Simulation summary

With SCAN+rVV10, we obtain for the (010) surface plane of CaTiF6 (C2/m, No. 12) (11.6 Å film) (remark: doubtful: it includes the strain energy of another functional's geometry) a specific surface energy of 0.62 J m-2.